DFT results

transition-state theory on optB88-vdW//r2SCAN+rVV10 gives the reaction [C3H8N]* + Hf(NMe2)4 → NMe2* + [C3H8N]Hf(NMe2)3* (Hf(NMe2)4 = tetrakis(dimethylamido)hafnium) at a full inhibitor layer of trimethylamine (bound by NMe3 → C3H8N* + ½ H2; 3.2 per nm²), less one molecule per cell, on clean (0001) facet of Ru (surface cell area 1.57 nm², p = 10 Pa) (remark: not checked against measurements; from a constrained structure, not a true saddle; the product can fall back, so it assumes a further step that takes 1 s; with estimated vibrations) a common logarithm of the net per-site reaction rate in s⁻¹ at 150 °C, competition from other reactions ignored of -13.4, a common logarithm of the net per-site reaction rate in s⁻¹ at 250 °C, competition from other reactions ignored of -14.7 and a common logarithm of the net per-site reaction rate in s⁻¹ at 350 °C, competition from other reactions ignored of -15.5.
transition-state theory on optB88-vdW//r2SCAN+rVV10 predicts that the reaction Mo(NtBu)2(NMe2)2 → Mo(NtBu)2(NMe2)* + NMe2* (Mo(NtBu)2(NMe2)2 = bis(tert-butylimido)bis(dimethylamido)molybdenum) at a full inhibitor layer of pyridine (bound by pyridine → C5H4N* + ½ H2; 4.7 per nm²) on clean (110) facet of W (surface cell area 1.48 nm², p = 10 Pa) (remark: not checked against measurements; a structure isn't fully relaxed; from a constrained structure, not a true saddle; the final products' energy is unknown; with estimated vibrations) has a common logarithm of the net per-site reaction rate in s⁻¹ at 150 °C, competition from other reactions ignored of -85.3, a common logarithm of the net per-site reaction rate in s⁻¹ at 250 °C, competition from other reactions ignored of -70.3 and a common logarithm of the net per-site reaction rate in s⁻¹ at 350 °C, competition from other reactions ignored of -60.0.
transition-state theory on ωB97M-V//r2SCAN+rVV10 predicts that the reaction [C5H9O2]* + HfCl4 → Cl* + [C5H9O2]HfCl3 at a full inhibitor layer of pivalic acid (bound by tBuCOOH + NH2* → C5H9O2* + NH3; 3.4 per nm²) on a-Si₃N₄ with 4.3 NH₂/nm² and 4.3 NH/nm² (surface cell area 1.16 nm², p = 10 Pa) (remark: not checked against measurements; from a constrained structure, not a true saddle; its edge-sharing tetrahedra may be unusually reactive; one patch of a glass that a learned potential made; the final products' energy is unknown; the slab has a lower form; with estimated vibrations) has a common logarithm of the net per-site reaction rate in s⁻¹ at 150 °C, competition from other reactions ignored of -39.7, a common logarithm of the net per-site reaction rate in s⁻¹ at 250 °C, competition from other reactions ignored of -32.4 and a common logarithm of the net per-site reaction rate in s⁻¹ at 350 °C, competition from other reactions ignored of -27.5.
transition-state theory on r2SCAN+rVV10 predicts that the reaction phenol → OPh* + H* (by O-H scission) on clean (110) facet of Mo (surface cell area 1.12 nm², p = 10 Pa) (remark: this method missed its lab check on sticking probabilities) has a common logarithm of the net per-site reaction rate in s⁻¹ at 150 °C, competition from other reactions ignored of 4.4, a common logarithm of the net per-site reaction rate in s⁻¹ at 250 °C, competition from other reactions ignored of 4.4, a common logarithm of the net per-site reaction rate in s⁻¹ at 350 °C, competition from other reactions ignored of 4.3 and a common logarithm of the net per-site reaction rate in s⁻¹ at 450 °C, competition from other reactions ignored of 4.3.